According to DFT (r2SCAN), Hf3GeN (#63) ((100)-plane biaxial strain: +0.8%) has a density of states within about 0.2 eV of the Fermi energy of 0.371 states/eV per atom, a total energy per atom referenced to zero strain of 1.611 meV/atom and an avg. in-plane stress (+ = tension) of 2.205 GPa.
According to optB88-vdW, Sc4Sb2PSe (#123) has a density of states within about 0.2 eV of the Fermi energy of 0.299 states/eV per atom.
According to SCAN, kotulskite (PdTe) ([1-100], [0001] shear strain component = +3.38%) has a density of states within about 0.2 eV of the Fermi energy of 0.490 states/eV per atom and an average vF of 6.090 10⁵ m/s.
According to N12-SX, TaP (#187) has a density of states within about 0.2 eV of the Fermi energy of 0.105 states/eV per atom and a total-energy difference E − E_I41md of 0.780 meV/atom.
According to DFT-LDA, Mn3TaHf2 (#166) has a density of states within about 0.2 eV of the Fermi energy of 1.010 states/eV per atom, a spin polarization P close to the Fermi level of 31.35 % and a largest local spin magnetic moment μ_spin of 0.806 Bohr magnetons.
At the WC level, γ′-Co3Al (120-degree spin ordering) shows a density of states within about 0.2 eV of the Fermi energy of 1.774 states/eV per atom, an average vF of 1.761 10⁵ m/s, a largest local spin magnetic moment μ_spin of 0.055 Bohr magnetons and an E − E(parallel-spin start) of 54.14 meV per Co atom.
At the DFT (PBEsol) level, InAu3Ni (#107) ((100)-plane biaxial strain: +1%) shows a density of states within about 0.2 eV of the Fermi energy of 0.523 states/eV per atom, a total energy per atom referenced to zero strain of 0.131 meV/atom and an avg. in-plane stress (+ = tension) of 0.240 GPa.
According to AM05, SnPdSc (#189) (-1% uniaxial deformation along [0001]) has a density of states within about 0.2 eV of the Fermi energy of 0.383 states/eV per atom.
At the BLYP level, zvyagintsevite (PbPd3) shows a density of states within about 0.2 eV of the Fermi energy of 0.330 states/eV per atom and an average vF of 2.451 10⁵ m/s.
According to PBEsol+SOC, AuCo2Hf2 (#127) has a density of states within about 0.2 eV of the Fermi energy of 0.913 states/eV per atom.
At the vdW-DF-cx level, Al2Mg6Sr (#123) ((001)-plane biaxial strain: -0.75%) (remark: doubtful) shows a density of states within about 0.2 eV of the Fermi energy of 0.392 states/eV per atom.
According to DFT (r2SCAN), Pt3Cu7 (Cm) has a density of states within about 0.2 eV of the Fermi energy of 0.401 states/eV per atom.
According to DFT (r2SCAN), InIr2Ta (#123) (at the lattice parameters of TaCo2In) has a density of states within about 0.2 eV of the Fermi energy of 1.066 states/eV per atom and an average vF of 3.212 10⁵ m/s.
According to LDA (VWN), Li4Pt5 (#139) has a density of states within about 0.2 eV of the Fermi energy of 0.607 states/eV per atom.
According to hybrid DFT (HSE06), PbPdI6 (#166) ((0001)-plane biaxial strain: -0.75%) (remark: doubtful: the k-mesh, or the interpolation on it, may be too coarse) has a density of states within about 0.2 eV of the Fermi energy of 0.141 states/eV per atom.
According to DFT (r2SCAN), Cr2GdGe2 (#139) (at the lattice parameters of NpCr2Ge2) has a density of states within about 0.2 eV of the Fermi energy of 0.384 states/eV per atom, a spin polarization P close to the Fermi level of -17.36 % and a largest local spin magnetic moment μ_spin of 6.834 Bohr magnetons.